Calculated properties

Compound & Case & Theory & Remark & Thermochemical threshold energy at 0 K [eV] \\
\hline
gas-phase dissociative ionization e⁻ + Si(CH2Ph)F3 → Si(CH2Ph)F2 + F⁺ + 2 e⁻ & - & ωB97M-V//ωB97X-D3(BJ) & not checked against measurements & 24.46 \\
gas-phase ion-pair formation e⁻ + ZnH(OtBu) → Zn(OtBu)⁺ + H⁻ + e⁻ & - & CCSD(T)//ωB97X-D3(BJ) & not checked against measurements & 10.69 \\
the gas-phase ion-pair formation e⁻ + La(OMe)2 → La(OMe)⁺ + OCH3⁻ + e⁻ & - & ωB97M-V//ωB97X-D3(BJ) & not checked against measurements & 8.35 \\
the gas-phase ion-pair formation e⁻ + MgH(OMe) → MgH⁺ + OCH3⁻ + e⁻ & - & CCSD(T)//ωB97X-D3(BJ) & not checked against measurements & 9.65 \\
the gas-phase ion-pair formation e⁻ + FeCp(NH2) → Fe(NH2)⁺ + Cp⁻ + e⁻ & - & PBE0-D3(BJ)//ωB97X-D3(BJ) & not checked against measurements & 8.99 \\
gas-phase dissociative ionization e⁻ + MoO2(NMe2) → MoO(NMe2) + O⁺ + 2 e⁻ & - & r2SCAN-D4//ωB97X-D3(BJ) & not checked against measurements & 20.51 \\
dissociative attachment of a free electron to an isolated VBr molecule producing V and Br⁻ & - & ωB97M-V//ωB97X-D3(BJ) & not checked against measurements; a ground state's spin is unsure & 0.36 \\
gas-phase ion-pair formation e⁻ + AsCl2(SMe) → AsCl(SMe)⁺ + Cl⁻ + e⁻ & - & PBE0-D3(BJ)//ωB97X-D3(BJ) & not checked against measurements & 7.28 \\
gas-phase dissociative electron attachment e⁻ + SiMe2(tBu) → SiMe(tBu)⁻ + CH3 & - & CCSD(T)//ωB97X-D3(BJ) & not checked against measurements & 2.04 \\
electron-impact ion-pair formation from gas-phase GeH2(CO) giving GeH(CO)⁺ and H⁻ & - & ωB97M-V//ωB97X-D3(BJ) & not checked against measurements & 9.56 \\
gas-phase dissociative electron attachment e⁻ + Fe(allyl)2 → Fe(allyl) + allyl⁻ & - & ωB97M-V//ωB97X-D3(BJ) & not checked against measurements; a ground state's spin is unsure & 2.77 \\
gas-phase dissociative electron attachment e⁻ + Ga(NEt2)2 → Ga(NEt2) + NEt2⁻ & - & r2SCAN-D4//ωB97X-D3(BJ) & not checked against measurements & 0.42 \\
electron-impact ion-pair formation from gas-phase OsOCl2 giving OsOCl⁺ and Cl⁻ & - & CCSD(T)//ωB97X-D3(BJ) & not checked against measurements; some of this molecule's thresholds have a large triples correction; a ground state's spin is unsure & 9.53 \\
gas-phase dissociative ionization e⁻ + SiMe(OMe)3 → SiMe(OMe)2⁺ + OCH3 + 2 e⁻ & - & ωB97M-V//ωB97X-D3(BJ) & not checked against measurements & 11.08 \\
gas-phase dissociative ionization e⁻ + RhCp(C2Me2)(CO) → Rh(C2Me2)(CO) + Cp⁺ + 2 e⁻ & C2Me2: 2-butyne & ωB97M-V//ωB97X-D3(BJ) & not checked against measurements & 11.68 \\
gas-phase dissociative electron attachment e⁻ + SiMe(OH)3 → Si(OH)3⁻ + CH3 & - & PBE0-D3(BJ)//ωB97X-D3(BJ) & not checked against measurements & 2.79 \\